Simulation summary

## CaGaP (calcium gallium phosphide) (#62), (011) facet
r2SCAN results
surface energy: 0.82 J m-2

## Tl2Ag2GeTe4 (#13), (010) facet
r2SCAN+rVV10 results
remark: perhaps lowered by a distortion
surface energy: 0.21 J m-2

## Th2C (thorium carbide) (#166), (10-17) facet
r2SCAN results
surface energy: 1.03 J m-2

## Nb2Co21B6 (niobium cobalt boride) (#225), (111) facet
r2SCAN results
surface energy: 2.73 J m-2

## ordered In1.5Ga0.5O3 (#148), (21-31) facet
r2SCAN results
surface energy: 1.26 J m-2

## Ta5Si3N (#193), (0001) facet
r2SCAN results
surface energy: 2.40 J m-2

## Ba4GaO (barium gallium oxide) (#11), (101) facet
r2SCAN results
remark: perhaps lowered by a distortion
surface energy: 0.35 J m-2

## Fe-Ir compound Fe7Ir (#229), (321) facet
r2SCAN results
surface energy: 2.67 J m-2

## ZnCrO4 (zinc chromium oxide) (#63), (021) facet, nonmagnetic calculation
r2SCAN results
surface energy: 0.56 J m-2

## ScNi2Ge (scandium nickel germanide) (#225), (311) facet, nonmagnetic calculation
r2SCAN results
remark: perhaps lowered by a distortion
surface energy: 1.57 J m-2

## LaSc3Te6 (P21/m), (10-1) surface
r2SCAN+rVV10 results
surface energy: 0.63 J m-2

## Ag2HgGeTe3S (P1), (101) surface
r2SCAN results
remark: perhaps lowered by a distortion
surface energy: 0.22 J m-2

## Bi2O3 (bismuth oxide) (#56), (120) facet
r2SCAN results
surface energy: 0.32 J m-2

## FeTa2O6 (P42/mnm), (101) surface
r2SCAN results
surface energy: 1.25 J m-2

## TlBiF4 (thallium bismuth fluoride) (#11), (100) facet
r2SCAN results
surface energy: 0.25 J m-2

## WAs14O24 (#1), (010) facet
r2SCAN results
surface energy: 0.08 J m-2

## Co-Al compound Co5Al6 (#71), (100) facet
r2SCAN results
surface energy: 2.18 J m-2

## Rb3Ga2As2 (rubidium gallium arsenide) (#71), (001) facet
r2SCAN+rVV10 results
surface energy: 0.24 J m-2

## Y2AgTe (yttrium silver telluride) (#63), (010) facet
r2SCAN results
surface energy: 0.31 J m-2

## Al7BN8 (Cm), (023) surface
r2SCAN results
surface energy: 2.21 J m-2

## huntite-type YGa3(BO3)4 (R32), (01-12) surface
r2SCAN+rVV10 results
surface energy: 1.69 J m-2

## Fe-Co compound FeCo8 (#139), (211) facet
r2SCAN results
surface energy: 2.70 J m-2

## Sr2Ni5Zn5 (Cmmm), (130) surface, no spin
r2SCAN results
surface energy: 1.18 J m-2

## ScCu6Si2 (scandium copper silicide) (#123), (103) facet
r2SCAN results
surface energy: 1.53 J m-2